Simulation summary

HSE06 hybrid DFT predicts that monoclinic (P21/c) HfO2 with Y on 12.5% of cation sites and F on 6.25% of anion sites (zero stress, one Hf28Y4O60F4 special quasirandom structure (SQS)) has a one third of the trace of the static dielectric tensor at fixed strain of 16.3, a lowest principal static κ at fixed strain of 14.2, a median principal value of the static relative permittivity tensor, constant strain of 16.9 and a highest principal static k value at fixed strain of 17.8.
r2SCAN+rVV10 predicts that the reaction BH3(g) → BH2* + H* (dissociative adsorption) at two bonded surface atoms (bare Ge and bare Ge) on otherwise H-passivated Si(110) surface (periodic surface cell, 1.25 nm²) (remark: this method missed its lab check on barriers) has an activation energy from the adsorbed state of 0.08 eV, a transition-state energy relative to the separated reactants of -1.23 eV and a reverse activation barrier E_a(rev) of 0.32 eV.
DD-RSH-CAM predicts that B on Si's site in FeSi-type RuSi [P213] (remark: this method missed its lab check) has a most positive thermodynamically stable charge state of 0.00 e and a lowest value of q among the stable charge states of -1 e.
r2SCAN+rVV10 predicts that a single Mo adatom on Ta(110) with Cu in a quarter of its top layer (remark: the added element's arrangement is assumed) has an energy change on exchange with a surface atom of -1.477 eV.
r2SCAN meta-GGA gives ruthenium aluminide (RuAl) [Pm-3m] (compressed along the [111] axis, cell otherwise free to relax) (remark: past the first instability in r2SCAN) a smallest eigenvalue ρv² of the acoustic tensor under 12% compressive strain of 52.8 GPa, a smallest eigenvalue ρv² of the acoustic tensor under 20% compressive strain of -62.9 GPa and a smallest eigenvalue ρv² of the acoustic tensor under 30% compressive strain of -332.9 GPa.
ωB97M-V/C-PCM//B3LYP-D4 predicts that the aqueous cleavage of the Al-O bond of Al(OH)2(H2O)-OAl(OH)2(H2O) (a cluster model of Al2O3) by H3PO4 (3 further explicit waters, etchant at 1 mol/L, an alternative to the lowest path found, a path on which the metal first binds the new group) (remark: this method missed its lab check; the metal has fewer neighbors than in many solids, so may react far more easily than its film; the metal may hold too few waters; ωB97M-V's barriers on metals are below measured ones; forms with a further bridge, which can be much lower, were left out) has a ΔG‡(25 °C, largest rise from reactants or any earlier minimum) of 66.5 kJ mol⁻¹.
DFT (PBEsol) predicts that an a-HfO2 film with TiN(001) top and bottom electrodes and 5.2 × 10¹⁴ extra O atoms/cm² (interface-2) (remark: one small model of the interface; the same calculation in HSE06 failed its lab check on electron barriers) has a hole barrier height from the Fermi level to the oxide VBM of 1.59 eV.
r2SCAN ΔSCF on r2SCAN+rVV10 geometries gives an O atom (bonded to H, and to Ir of the surface) of intact adsorbed OH on p(2×2)-O/Ir(111) (0.25 ML, fcc hollow) (at a coverage of 0.98/nm²) (remark: not checked against measurements) an O 1s BE shift from O with 2 bonded H neighbors in H2O vapor (WF of the adsorbate-free surface added) of -4.76 eV, an O 1s BE shift due to initial-state effects, relative to O with bonds to 2 H in H2O vapor, with the adsorbate-free surface's WF added of 0.72 eV and a screening contribution to the O 1s binding energy shift with respect to O bound to 2 H in gaseous H2O, with the work function of the adsorbate-free surface added of -5.48 eV.
r2SCAN+rVV10//rev-vdW-DF2 gives NH2N(a) → NH2(a) + N(a) on the Rh(211) facet (remark: the same calculation in rev-vdW-DF2 missed its lab check; the slab's lower magnetic state isn't used) an activation energy (E_a) relative to the adsorbed reactant state of 0.39 eV.
ωB97M-V//ωB97X-D3(BJ) predicts that the gas-phase dissociation InH(OH)⁺ → InH + OH⁺ (remark: not checked against measurements) has a dissociation energy D_0 of 8.31 eV.
HSE06 on r2SCAN+rVV10 geometries predicts that Y in place of Hf at the 180° domain wall on (010) in polar orthorhombic (Pca21) HfO2 (with the tetragonal pattern reversed and the polar layers in register, which is locally Pbca, charge -1, defect at (0, 0, 0) of the non-polar parent's cell, one defect per 53 Å² of wall, wall moving with oxygen staying in its cation tetrahedron) (remark: not checked against measurements) has an energy barrier for moving the defect-free domain wall over the same wall area of 1.934 eV.
rev-vdW-DF2 on r2SCAN+rVV10 geometries gives one Hf atom on free-standing monolayer 1H-WS2 with a vacancy of one W and all its six S neighbours (remark: not checked against measurements; the empty opening is metastable; leaving the opening costs more) a permeation barrier across the sheet, referenced to the landing site of 0.19 eV.
HSE06 hybrid DFT gives Al_{i} in cubic perovskite strontium titanate (remark: a further charge may be stable; a lower state may be missing; this method missed its lab check) a most positive thermodynamically stable charge state of 3 e and a lowest value of q among the stable charge states of 0.00 e.
RPBE predicts that a single Ru adatom on Mo(110) with Al in a quarter of its top layer (remark: not checked against measurements; the added element's arrangement is assumed) has an adatom migration barrier for hopping in the most favorable direction of 0.885 eV.
r2SCAN meta-GGA predicts that an In atom (neighbours O at 2.09, 2.09, 2.12, 2.13 and 2.30 Å; nearest metal Zn at 3.06 Å; 4.6 Å from the defect) at an O vacancy (charge +1; the missing O was bonded to 2 In, 1 Ga and 1 Zn; nearest metals Zn at 1.7 Å, Ga at 1.9 Å, In at 2.3 Å, In at 2.7 Å and Zn at 3.8 Å) in low-density a-InGaZnO4 model with ρ = 5.53 g·cm⁻³ (remark: a learned potential made the glass; this form is never the stable one in HSE06) has a s-orbital spin population in the atom's PAW sphere of 0.002 electrons, an on-site p spin magnetisation within the PAW radius of 0.000 electrons and a d component of the site-projected spin magnetisation (PAW sphere) of 0.000 electrons.
transition-state theory with Eckart tunneling on r2SCAN-D4//ωB97X-D3(BJ) predicts that the vapor-phase ligand metathesis of RhCl3 with Al(C2H5)3 giving Rh(C2H5)Cl2 and Al(C2H5)2Cl (remark: not checked against measurements; in ωB97M-V at 300 °C it's limited by collisions, so only an upper bound; a ground state's spin is unsure; overstated, as the saddle lies below the reactants; the pair may be trapped as a complex) has a base-10 logarithm of the limiting high-pressure rate constant k_∞ in cm³ molecule⁻¹ s⁻¹ at 100 °C of -9.6, a base-10 logarithm of the limiting high-pressure rate constant k_∞ in cm³ molecule⁻¹ s⁻¹ at 200 °C of -9.5, a base-10 logarithm of the limiting high-pressure rate constant k_∞ in cm³ molecule⁻¹ s⁻¹ at 300 °C of -9.5 and a base-10 logarithm of the limiting high-pressure rate constant k_∞ in cm³ molecule⁻¹ s⁻¹ at 400 °C of -9.5.
HSE06 on r2SCAN+rVV10 geometries predicts that polar orthorhombic (Pca21) Hf0.5Zr0.5O2 with Y on 6.25% of the cation sites and compensating vacancies on 1.56% of the O sites (clamped to the polar phase's (001) plane at -2% biaxial strain, in its own lowest orientation, one quasi-random Hf15Zr15Y2O63 cell) (remark: not checked against measurements) has an energy above the polar Pca2_1 film of -27.4 meV per formula unit.
HSE06 hybrid DFT gives H at an interstitial site in amorphous In-Ga-Zn oxide (In:Ga:Zn = 10:1:1 at. ratio) (average for 6 sites where 2 In and 1 Zn surround the hydroxyl oxygen, Fermi energy at the conduction band edge, chemical potential set by ½H2) (remark: a learned potential made the glass; not checked against measurements) an energy required to form the defect in charge state +1 of -1.23 eV.
r2SCAN meta-GGA predicts that a Si(001) substrate with a SiO2 interfacial layer (IL) under ZrO2 (interface 4, the lower (001) face of Si against SiO2) (remark: one small model of the interface; the same calculation in HSE06 missed its lab check) has a valence band edge of Si relative to that of amorphous SiO2 of 3.18 eV and a ΔE_C = E_C(a-SiO2) − E_C(Si) of 2.43 eV.
PBEsol (partly with r2SCAN force constants) + T-matrix and Boltzmann transport gives Ge_{Al} in sapphire (alumina) (charge -1, defect conc. 1E20 cm-3, w/o free-carrier scattering) (remark: the same calculation in r2SCAN missed its lab check on dopants that give free carriers; the defect's scattering is probably a little low) a lattice thermal conductivity perpendicular to the c axis at 300 K of 26.8 W m-1 K-1 and a κ_L ∥ c at 300 K of 26.4 W m-1 K-1.
r2SCAN meta-GGA predicts that Va_{V} in vanadium disilicide (VSi2) [P6222] (remark: not checked against measurements; a lower path may exist; uses lower magnetic states in which it wasn't relaxed) has a migration volume along c of 9.3 Å³, a ν* (Vineyard), ∥ c of 25 THz and an absolute value of the imaginary vibrational frequency at the transition state for the jump along the c axis of 3.7 THz.
B2GP-PLYP-D3(BJ)//ωB97X-D3(BJ) gives the gas-phase dissociative ionization e⁻ + AlCl2(OtBu) → AlCl(OtBu)⁺ (rearranged) + Cl + 2 e⁻ (remark: not checked against measurements) a thermochemical threshold E_th(0 K) of 11.97 eV.
B2GP-PLYP-D3(BJ)//ωB97X-D3(BJ) predicts that the gas-phase dissociation IrH(PF3)4 → Ir(PF3)4 + H (remark: not checked against measurements) has a bond cleavage energy at 0 K of 3.52 eV.
ωB97M-V/SMD//B3LYP-D4 predicts that the aqueous cleavage of the Ti-N bond of Ti(OH)3-NH2 (a cluster model of the oxidised surface of a nitride of Ti) by H2O2 (keeping its O-O bond) (3 further explicit waters, etchant at 1 mol/L, a path on which the metal first binds the new group) (remark: this method missed its lab check; the change with temperature is unreliable; the metal has fewer neighbors than in many solids, so may react far more easily than its film; the metal may hold too few waters; ωB97M-V's barriers on metals are below measured ones) has a ΔG‡(80 °C, largest rise from reactants or any earlier minimum) of 52.7 kJ mol⁻¹ and a log10 k (Eyring, per bond, k in s⁻¹, 80 °C, 1 M etchant) of 5.1.
DD-RSH-CAM predicts that Na_{Si} in ordered Ge0.25Si0.75 [P-4m2] (ordered alloy, Wyckoff 2g, site coordination 2 Si + 2 Ge, d_avg = 2.38 Å) (remark: this method missed its lab check on levels) has a 0–0 transition energy for electron capture starting from charge state +1 of 0.69 eV, a reorganization energy for electron capture by the q = +1 defect of 0.14 eV, a mean phonon energy ħω for electron capture at q = +1 of 20 meV, a HR factor S, lower limit (e⁻ capture, charge state +1) of 6.8, a classical electron capture barrier for charge state +1 of 0.56 eV and a vertical emission energy for radiative electron capture by the +1 state of 0.55 eV.
transition-state theory on optB88-vdW//r2SCAN+rVV10 predicts that the reaction RuO4 → RuO3* + O* at a full inhibitor layer of ethanethiol (bound by EtSH → C2H5S* + ½ H2; 6.1 per nm²), less one molecule per cell, on Cu (111), bare (at a gas pressure of 10 Pa, in a 1.48 nm² simulation cell) (remark: not checked against measurements; from a constrained structure, not a true saddle; with estimated vibrations) has an Arrhenius activation energy for reaction from the adsorbed state (250 °C) of 0.92 eV, a log10 k_fwd (k_fwd in s⁻¹, adsorbed reactant) at 250 °C of 4.4, a base-10 logarithm of the reverse rate coefficient in s⁻¹ at 250 °C of 11.6 and a log10(r_fwd / s⁻¹) per site at 250 °C, reverse reaction neglected of 4.0.
PBEsol on r2SCAN geometries gives Ni migration by the vacancy mechanism in CuAl2 [I4/mcm] (on Al's site, paired with a vacancy of Al) (remark: not checked against measurements) a binding energy of the solute–vacancy pair (positive values mean binding) of 0.18 eV.
r2SCAN+rVV10 predicts that the etch reaction HfF4(s) + 3 HI(g) → HfFI3(g) + 3 HF(g) of bulk HfF4 [C2/c] has a total reaction energy per atom removed of 3.70 eV.
CCSD(T)//PBE0-D3(BJ) predicts that the gas-phase reaction InH2(OEt) → InH(OEt) + H (remark: not checked against measurements) has a bond dissociation enthalpy at 298 K of 293.6 kJ mol⁻¹.
PBEsol + Landauer transport predicts that Si at the [1-10]-tilt Σ11 (113) symmetric grain boundary in fcc Al (taking the place of aluminum atoms, 1.08 solute atoms per square nanometre) (remark: the same calculation in r2SCAN missed its lab check on pure metals' clean boundaries; may not be converged) has an additional specific resistance due to the solute of 0.002 fΩ m², a resistance-area product of 0.292 fΩ m², a ⟨R⟩, average electron reflection probability of 30.7 % and a Landauer conductance per unit area of 1.050 ×10¹⁵ S/m².
r2SCAN+rVV10 predicts that pyridine adsorbed on Si(100)-(2×1), with one F on each dimer atom (coverage 0.85 per nm², reacted: its N on 1 Si, 1 of its C on 1 Si, inserted into a surface bond, and in the surface 1 Si-Si bond opened) (remark: not checked against measurements; other products may be lower) has an adsorption energy of the reacted state relative to the gas-phase molecule (negative if exothermic) of -0.70 eV.
HSE06 ΔSCF on r2SCAN+rVV10 geometries predicts that an F atom (in C4F4; bonded to C, and to Zr of the surface) of reacted hexafluorobutadiene (split into C4F4 (on O and Zr) and 2 × F (on Zr)) on bare monoclinic ZrO2(-111) (coverage 0.75 per nm²) (remark: not checked against measurements; other products may be lower) has a F 1s core-electron binding energy shift (ΔCEBE) from F attached to C by a bond of 1.31 Å in gaseous C4F6 of -3.24 eV.